indium gallium oxide (amorphous, 2 In per 1 Ga), O atom (bonded to 2 In and 1 Ga at 1.83 to 2.20 Å), defect-free, quenched sample 7 | LAK on r2SCAN geometries (remark: such values missed their lab check; a learned potential made the glass) | quadrupole coupling C_Q of ¹⁷O: 4.41 MHz
4H-SiC(0001):H (1 H per top Si), band of the bend of SiH bonded to three C (10 modes per cell) at the reacting site before the step Si-H* + Hf(NMe2)4 → Si-Hf(NMe2)3* + HNMe2, 1.0 nm² cell | DFT-PBEsol (remark: not checked against measurements; rough, from few k-points) | infrared intensity (per cell, summed over both in-plane directions): 3300 km/mol